Simulation summary

formula  symmetry  case  method  remark  ΔE_sub [eV]
Pt5Pd7  Cm  Pd-site Ni (site 4 of 7), substitution level 1/21  PBEsol  -  0.06
ordered Hf0.5Ti0.5WSi2  Pm  Si-site Ga (site 1 of 4), substitution level 1/16  MACE-MPA-0 (machine-learned potential)  doubtful: it relaxed to a cell whose proportions differ from the given one's by over 8%  -0.01